Crystal; Symmetry; Case; Theory; Result; expt.
Mg2CdZnS4; R3m; neutral Mg-on-Zn antisite, 32-atom cell; HSE06@PBE; "computed largest energy gap near the Fermi level 3.026 eV; computed ε(lowest unoccupied) − ε(highest occupied) 3.026 eV"; -
Zn2Mn3O8; P63mc; Cu substituting for Zn (6-fold site), 1 in 4; PBEsol; "computed largest energy gap near the Fermi level 0.356 eV; computed ε(lowest unoccupied) − ε(highest occupied) 0.000 eV"; -
NiRb2Te2; No. 12; -; PBE; "computed largest energy gap near the Fermi level 0.385 eV; computed ε(lowest unoccupied) − ε(highest occupied) 0.385 eV"; -
ZnBa2Sb2; No. 15; Cd_Zn center, 1/6 substitution; HSE06@PBE; "computed largest energy gap near the Fermi level 0.708 eV; computed ε(lowest unoccupied) − ε(highest occupied) 0.708 eV"; -
rutile hafnia; -; C_O center, 1/16 substitution; PBEsol; "computed largest energy gap near the Fermi level 1.314 eV; computed ε(lowest unoccupied) − ε(highest occupied) 0.000 eV"; undoped HfO2 (phase not stated): band gap 5.9 eV
Al3GaMg2O8; No. 166; -; HSE06@PBE; "computed largest energy gap near the Fermi level 6.345 eV; computed ε(lowest unoccupied) − ε(highest occupied) 6.345 eV"; -
AlIn2As3; No. 156; neutral V_As center (next to 4 In), supercell of 24 atoms; PBE0; "computed largest energy gap near the Fermi level 0.347 eV; computed ε(lowest unoccupied) − ε(highest occupied) 0.000 eV"; -
ordered GaSe0.75S0.25; No. 160; -; PBE+D3(BJ); "computed largest energy gap near the Fermi level 0.909 eV; computed ε(lowest unoccupied) − ε(highest occupied) 0.909 eV"; -
HgCd2S2Se; P3m1; Cu substituting for Cd (next to 4 S), 1 in 8; HSE06; "computed largest energy gap near the Fermi level 0.932 eV; computed ε(lowest unoccupied) − ε(highest occupied) 0.000 eV"; -
wurtzite zinc sulphide; No. 186; P_S center, x_P = 5.56%; PBE; "computed largest energy gap near the Fermi level 1.889 eV; computed ε(lowest unoccupied) − ε(highest occupied) 0.000 eV"; undoped ZnS (2H, P63mc): band gap 3.91 eV (2 K, gap at Gamma)
antifluorite Li2S; Fm-3m; Zn substituting for Li, 1 in 32; r2SCAN; "computed largest energy gap near the Fermi level 3.171 eV; computed ε(lowest unoccupied) − ε(highest occupied) 0.510 eV"; -
Sn2ZnMgO6; No. 146; Sb_Sn center (site 2 of 2), 1/8 substitution; PBEsol; "computed largest energy gap near the Fermi level 1.726 eV; computed ε(lowest unoccupied) − ε(highest occupied) 0.000 eV"; -
AlGaAsP; No. 24; Ge_As center, 1/8 substitution; HSE06; "computed largest energy gap near the Fermi level 1.464 eV; computed ε(lowest unoccupied) − ε(highest occupied) 0.000 eV; largest local magnetic moment (spin contribution) 0.169 Bohr magnetons"; -
Ge2Si; No. 12; (001) biaxial strain ε = +0.5% (a {311} plane of the underlying cubic structure); rSCAN; "computed largest energy gap near the Fermi level 0.725 eV; computed ε(lowest unoccupied) − ε(highest occupied) 0.725 eV"; -
Ti2N2O; No. 36; -; r2SCAN0; "computed largest energy gap near the Fermi level 4.197 eV; computed ε(lowest unoccupied) − ε(highest occupied) 4.197 eV"; -
TiNi2MnO6; No. 146; -; PBEsol; "computed largest energy gap near the Fermi level 0.777 eV; computed ε(lowest unoccupied) − ε(highest occupied) 0.777 eV"; -